DFT results

Rb2NaScCl6 (Fm-3m)
functional: DFT-HSE06
calculated least direct gap: 5.54 eV

La2EuS4 (I-42d)
functional: DFT-r2SCAN
calculated least direct gap: 0.40 eV

Li3TaS4 (I-42m)
functional: DFT-HSE06
calculated least direct gap: 4.02 eV
density: 3.15 g/cm³
energy above competing phases: 20 meV/atom

LiTlBaMgF6 (F-43m)
functional: DFT-HSE06
calculated least direct gap: 6.61 eV
density: 5.94 g/cm³
energy above competing phases: 19 meV/atom